According to r2SCAN, the (11-20) surface of Ba2Cu3Ag14 (R-3m) has a surface formation energy of 0.9 J m-2.

At the r2SCAN level, the ordered Ge0.5Si0.5 (02-21) surface (R-3m, No. 166) shows a surface formation energy of 1.4 J m-2.

At the r2SCAN level, the (100) facet of FeSi (iron monosilicide) (C2/m, No. 12) shows a surface formation energy of 1.8 J m-2.

According to r2SCAN, the AlDyGaO6Y (010) surface (P-1, No. 2) has a surface formation energy of 1.6 J m-2.

According to r2SCAN+rVV10, the BaLa2O4 (0001) surface (P63mc, No. 186) has a surface formation energy of 0.5 J m-2.

At the r2SCAN level, the (131) facet of ScGe2 (scandium digermanide) (Cmcm, No. 63) shows a surface formation energy of 1.1 J m-2.

According to r2SCAN+rVV10, the Ca2Cs7H11 (100) surface (C2/m, No. 12) has a surface formation energy of 0.3 J m-2.

According to r2SCAN, the (100) facet of SiSe2 (silicon(IV) selenide) (Pna21, No. 33) has a surface formation energy of 0.5 J m-2.

At the r2SCAN+rVV10 level, the Ge2MgTe2 (01-12) surface (P-3m1, No. 164) shows a surface formation energy of 0.6 J m-2.

At the r2SCAN level, the AgCuO6Ta2 (001) surface (C2/m, No. 12) shows a surface formation energy of 0.8 J m-2.

At the r2SCAN level, the Ca3Ga3Ge2O14Sb (11-21) surface (P321, No. 150) shows a surface formation energy of 1.1 J m-2.

According to r2SCAN+rVV10, the In2SeSn (001) surface (I-42d, No. 122) has a surface formation energy of 0.6 J m-2.

According to r2SCAN+rVV10, the AcCuSb2 (116) surface (I4/mmm, No. 139) has a surface formation energy of 0.9 J m-2.

According to r2SCAN, the (113) surface of HfZrOs2Ir2Al2 (P-4m2) has a surface formation energy of 2.7 J m-2.

According to r2SCAN, the MoN2Zn (10-13) surface (P63mc, No. 186) has a surface formation energy of 2.2 J m-2.

According to r2SCAN, the In2N2Ni5Zn (310) surface (I4/mmm, No. 139) (no spin) (remark: perhaps lowered by a distortion) has a surface formation energy of 0.6 J m-2.

According to r2SCAN, the AcO4Ta (120) surface (P21/c, No. 14) has a surface formation energy of 0.7 J m-2.

At the r2SCAN level, the AsB3P2 (010) surface (Cc, No. 9) shows a surface formation energy of 1.8 J m-2.

According to r2SCAN+rVV10, the CuK2NbSe4 (001) surface (Fddd, No. 70) has a surface formation energy of 0.2 J m-2.

According to r2SCAN, the Al12Ba3S20 (101) surface (Pmn21, No. 31) has a surface formation energy of 0.5 J m-2.

According to r2SCAN, the Ir16O48Sr7Zn (0001) surface (P31m, No. 157) has a surface formation energy of 0.6 J m-2.

According to r2SCAN+rVV10, the AsIn3Se3 (10-1) surface (Pm, No. 6) has a surface formation energy of 0.6 J m-2.

According to r2SCAN+rVV10, the CoRb3Se3 (100) surface (Cmce, No. 64) has a surface formation energy of 0.2 J m-2.

At the r2SCAN level, the AgAuS3Te (100) surface (P21/m, No. 11) shows a surface formation energy of 0.2 J m-2.